{"formula": "triclinic TaNb38O40", "sg": "P1, No. 1", "xc": "r²SCAN", "E_f [eV atom⁻¹]": -2.22}
{"formula": "rhombohedral ordered CaSe0.5S0.5", "sg": "R3m, No. 160", "xc": "r2SCAN+rVV10", "shear modulus [GPa]": 40, "E [GPa]": 97}
{"formula": "triclinic Li8Sn11RuBr32", "sg": "P1, No. 1", "xc": "HSEsol", "magnetization M [μ_B/atom]": 0.00}
{"formula": "cubic Ca6RuO8", "sg": "Fm-3m, No. 225", "xc": "r²SCAN", "mass loss as O2 in the first decomposition step [%]": 6.8}
{"formula": "trigonal Sb4B3N3", "sg": "P321, No. 150", "xc": "HSE06", "calculated smallest direct gap [eV]": 0.28, "calculated band-gap energy (incl. SOC) [eV]": 0.00}
{"formula": "monoclinic Y7Cu16Sc8BTe32", "sg": "Cm, No. 8", "xc": "HSEsol", "average volume per atom [Å³/atom]": 26.4}
{"formula": "cubic Zn(NO3)2 (zinc(II) nitrate)", "sg": "Pa-3, No. 205", "xc": "HSE06", "magnetization M [μ_B/atom]": 0.00}
{"formula": "L12 FeNi3", "sg": "Pm-3m, No. 221", "xc": "r²SCAN", "E_f [eV atom⁻¹]": -0.13}
{"formula": "cubic SiTe2 (silicon ditelluride)", "sg": "I-43m, No. 217", "xc": "HSE06", "calculated smallest direct gap [eV]": 2.24}
{"formula": "orthorhombic Y3RuO7", "sg": "C2221, No. 20", "xc": "HSE06", "calculated smallest direct gap [eV]": 2.45}
{"formula": "orthorhombic BaSrGeSi3(001)", "sg": "Pnma, No. 62", "xc": "r²SCAN", "specific surface energy [J/m2]": 0.53}
{"formula": "trigonal MgCd8TeS8(2-1-11)", "sg": "P-31m, No. 162", "xc": "r²SCAN", "remark": "perhaps lowered by a distortion", "specific surface energy [J/m2]": 0.46}
{"formula": "rhombohedral TlBaBiWO6", "sg": "R3, No. 146", "xc": "r²SCAN", "average volume per atom [Å³/atom]": 15.7}
{"formula": "orthorhombic TiSi2O6", "sg": "Pbca, No. 61", "xc": "HSE06", "calculated band gap Eg [eV]": 5.19}
{"formula": "orthorhombic ThTaN3", "sg": "Cmcm, No. 63", "xc": "TASK", "calculated band gap Eg [eV]": 0.00}
{"formula": "orthorhombic Pt3In2", "sg": "Pnma, No. 62", "xc": "r²SCAN", "shear modulus [GPa]": 53, "E [GPa]": 144}
{"formula": "orthorhombic Ga4(P2O7)3", "sg": "P21212, No. 18", "xc": "HSE06", "magnetization M [μ_B/atom]": 0.00}
{"formula": "tetragonal Cu2HfO4", "sg": "I41/a, No. 88", "xc": "r2SCAN+U", "remark": "the magnetic order is undecided", "magnetization M [μ_B/atom]": 0.00}
{"formula": "hexagonal CaNi2Zn3", "sg": "P6/mmm, No. 191", "xc": "r²SCAN", "shear modulus [GPa]": 48, "E [GPa]": 123}
{"formula": "tetragonal BaSc3Ru2Ge", "sg": "I4/mmm, No. 139", "xc": "r²SCAN", "D_calc [g cm⁻³]": 6.00, "formation energy ΔEcp relative to the most competing phases [meV/atom]": -6, "atomization energy per atom [eV atom⁻¹]": 5.06, "density of states at the Fermi level [per eV per atom]": 0.40}
{"formula": "tetragonal Nb4O5", "sg": "P42/nmc, No. 137", "xc": "HSE06", "calculated smallest direct gap [eV]": 0.90}
{"formula": "rhombohedral K2Mg5SnO8", "sg": "R-3m, No. 166", "xc": "r2SCAN+rVV10", "magnetization M [μ_B/atom]": 0.00}
{"formula": "YRhO3", "sg": "Pnma", "case": "(021) surface", "xc": "r²SCAN", "specific surface energy [J/m2]": 2.03}
{"formula": "tetragonal TlAlAs2", "sg": "P-4m2, No. 115", "case": "face: (0 0 1)", "xc": "r2SCAN+rVV10", "{001} Wulff area fraction [%]": 1}